Calculated properties

strontium hexafluoroplumbate (R$\bar{3}$); GGA-PBEsol; shear modulus (Hill average): 18.86 GPa; Young's modulus (Hill average): 49.83 GPa; elastic constant C11: 75.32 GPa; elastic constant C12: 33.92 GPa; elastic constant C13: 21.07 GPa
KLaSn$_2$O$_6$ (P4/mmm); GGA-PBEsol; shear modulus (Hill average): 87.73 GPa; Young's modulus (Hill average): 221.8 GPa; elastic constant C11: 293.5 GPa; elastic constant C12: 77.27 GPa; elastic constant C13: 92.63 GPa
In$_2$GaAl$_2$Sb$_5$ (I$\bar{4}$m2); GGA-PBEsol; shear modulus (Hill average): 25.40 GPa; Young's modulus (Hill average): 64.89 GPa; elastic constant C11: 87.92 GPa; elastic constant C12: 21.38 GPa; elastic constant C13: 37.09 GPa
MoNi3 (R-3m), on the lattice of MoPd3; EAM (force field); shear modulus (Hill average): 17.96 GPa; Young's modulus (Hill average): 49.76 GPa; elastic constant C11: 111.4 GPa; elastic constant C12: 64.23 GPa; elastic constant C13: 48.65 GPa; elastic constant C33: 105.9 GPa
Mg$_2$AgAlS$_4$ (Aem2); PET-MAD-S 1.6 (machine-learned potential); shear modulus (Hill average): 19.63 GPa; Young's modulus (Hill average): 53.28 GPa; highest zone-centre vibration of the computed cell: 463.2 cm⁻¹; energy relative to the I-42m order: 25.80 meV/atom; Poisson's ratio (Hill average): 0.357; longitudinal speed of sound in a polycrystal: 5.488 km/s
Be$_4$CdSe$_2$Te$_3$ (R3m); PET-OMat-S (machine-learned potential); shear modulus (Hill average): 32.07 GPa; Young's modulus (Hill average): 80.44 GPa; elastic constant C11: 98.10 GPa; elastic constant C12: 30.80 GPa; elastic constant C13: 27.58 GPa; elastic constant C33: 124.3 GPa
Ba$_3$Ag$_2$Sb$_4$ (C2/m); GGA-PBEsol; shear modulus (Hill average): 20.22 GPa; Young's modulus (Hill average): 51.94 GPa; Poisson's ratio (Hill average): 0.285; longitudinal speed of sound in a polycrystal: 3.221 km/s; transverse speed of sound in a polycrystal: 1.767 km/s; elastic Debye temperature: 185.2 K
Ni$_2$SiSe$_4$ (Fd$\bar{3}$m); PET-OMat-S (machine-learned potential); shear modulus (Hill average): 24.44 GPa; Young's modulus (Hill average): 66.38 GPa; elastic constant C11: 96.77 GPa; elastic constant C12: 68.30 GPa; elastic constant C44: 35.11 GPa; Poisson's ratio (Hill average): 0.358
TaW$_6$Co (P4/mmm); SevenNet-0 (machine-learned potential); shear modulus (Hill average): 38.24 GPa; Young's modulus (Hill average): 109.8 GPa; elastic constant C11: 346.3 GPa; elastic constant C12: 251.6 GPa; elastic constant C13: 263.9 GPa; elastic constant C33: 314.5 GPa
Ba$_2$UAu$_2$S$_5$ (C2/m); GGA-PBEsol; shear modulus (Hill average): 17.91 GPa; Young's modulus (Hill average): 48.54 GPa; largest spin moment on one atom: 1.820 μB; Poisson's ratio (Hill average): 0.355; longitudinal speed of sound in a polycrystal: 3.287 km/s; transverse speed of sound in a polycrystal: 1.560 km/s
TaCu$_2$ (Immm); PET-OMat-S (machine-learned potential) (remark: doubtful: it relaxed to a cell whose proportions differ from the given one's by over 8%); shear modulus (Hill average): 51.74 GPa; Young's modulus (Hill average): 140.5 GPa; Poisson's ratio (Hill average): 0.358; longitudinal speed of sound in a polycrystal: 4.380 km/s; transverse speed of sound in a polycrystal: 2.061 km/s; elastic Debye temperature: 286.6 K
Co$_5$RuCu (I4mm); SevenNet-0 (machine-learned potential); shear modulus (Hill average): 47.70 GPa; Young's modulus (Hill average): 130.3 GPa; elastic constant C11: 259.4 GPa; elastic constant C12: 98.32 GPa; elastic constant C13: 137.2 GPa; elastic constant C33: 192.0 GPa
RbNa$_2$MnO$_4$ (I$\bar{4}$); PET-OMat-S (machine-learned potential); shear modulus (Hill average): 10.58 GPa; Young's modulus (Hill average): 29.13 GPa; elastic constant C11: 53.39 GPa; elastic constant C12: 25.06 GPa; elastic constant C13: 34.79 GPa; elastic constant C33: 65.67 GPa
UPdGe (P-62m); SevenNet-0 (machine-learned potential); shear modulus (Hill average): 15.75 GPa; Young's modulus (Hill average): 44.97 GPa; elastic constant C11: 107.4 GPa; elastic constant C12: 91.08 GPa; elastic constant C13: 103.9 GPa; elastic constant C33: 162.3 GPa
Mg$_3$Zn$_2$Se$_2$Te$_3$ (Imm2); MACE-MPA-0 (machine-learned potential); shear modulus (Hill average): 16.34 GPa; Young's modulus (Hill average): 43.47 GPa; Poisson's ratio (Hill average): 0.330; longitudinal speed of sound in a polycrystal: 3.944 km/s; transverse speed of sound in a polycrystal: 1.986 km/s; elastic Debye temperature: 213.8 K
K2GeF6 (Fm-3m); GGA-PBEsol; shear modulus (Hill average): 9.04 GPa; Young's modulus (Hill average): 23.60 GPa; Poisson's ratio (Hill average): 0.306; longitudinal speed of sound in a polycrystal: 3.179 km/s; transverse speed of sound in a polycrystal: 1.682 km/s
NiNb$_4$ (C2/m); MACE-MPA-0 (machine-learned potential); shear modulus (Hill average): 38.86 GPa; Young's modulus (Hill average): 108.8 GPa; Poisson's ratio (Hill average): 0.400; longitudinal speed of sound in a polycrystal: 5.251 km/s; transverse speed of sound in a polycrystal: 2.141 km/s; elastic Debye temperature: 281.4 K
Sr2ZrPbO6 (C2/m); SevenNet-0 (machine-learned potential); shear modulus (Hill average): 57.99 GPa; Young's modulus (Hill average): 150.6 GPa; Poisson's ratio (Hill average): 0.298; longitudinal speed of sound in a polycrystal: 5.629 km/s; transverse speed of sound in a polycrystal: 3.018 km/s; elastic Debye temperature: 408.2 K
Sc$_3$HfN$_4$ (Cmmm); MACE-MPA-0 (machine-learned potential); shear modulus (Hill average): 175.0 GPa; Young's modulus (Hill average): 414.0 GPa; Poisson's ratio (Hill average): 0.183; longitudinal speed of sound in a polycrystal: 8.204 km/s; transverse speed of sound in a polycrystal: 5.112 km/s; elastic Debye temperature: 744.2 K
Y2CoReCSi2 (Cm); PET-OMat-S (machine-learned potential); shear modulus (Hill average): 69.80 GPa; Young's modulus (Hill average): 177.0 GPa; Poisson's ratio (Hill average): 0.268; longitudinal speed of sound in a polycrystal: 5.574 km/s; transverse speed of sound in a polycrystal: 3.139 km/s; elastic Debye temperature: 408.9 K
NbRu$_5$Ge$_4$ (P4/mmm); PET-OMat-S (machine-learned potential); shear modulus (Hill average): 69.10 GPa; Young's modulus (Hill average): 186.7 GPa; elastic constant C11: 353.9 GPa; elastic constant C12: 122.8 GPa; elastic constant C13: 143.4 GPa; elastic constant C33: 353.8 GPa
Rh4AuMg3 (I41/amd); PET-MAD-S 1.6 (machine-learned potential); shear modulus (Hill average): 56.75 GPa; Young's modulus (Hill average): 150.6 GPa; highest zone-centre vibration of the computed cell: 332.3 cm⁻¹; energy relative to the P4/mmm order: -3.798 meV/atom; Poisson's ratio (Hill average): 0.327
AuIn$_3$P$_2$Te$_2$ (P$\bar{4}$m2); r²SCAN; shear modulus (Hill average): 22.12 GPa; Young's modulus (Hill average): 58.84 GPa; elastic constant C11: 90.93 GPa; elastic constant C12: 32.98 GPa; elastic constant C13: 48.26 GPa; elastic constant C33: 78.68 GPa
lithium orthoniobate (I4/mmm); PET-OMat-S (machine-learned potential); shear modulus (Hill average): 97.87 GPa; Young's modulus (Hill average): 229.0 GPa; elastic constant C11: 326.1 GPa; elastic constant C12: 87.18 GPa; elastic constant C13: 43.61 GPa; elastic constant C33: 140.6 GPa